DFT results

| Crystal | Symmetry | System | Method | Result |
|---|---|---|---|---|
| YNi3Cu2 | P6/mmm | Au substituting for Cu, 1 in 12 | HSE | density of states N(E) averaged over approximately EF ± 0.4 eV 0.411 states/eV per atom |
| In3Te2 | R-3m | - | PET-MAD-S 1.6 (machine-learned potential) | E_form -0.35 eV per atom |